Computed values

DFT-r2SCAN run on YBaBS₄ in #12 finished: ε(0) = 23.5
DFT-PBEsol run on AuCs₃Br₂ in #71 finished: ε(0) = 6.1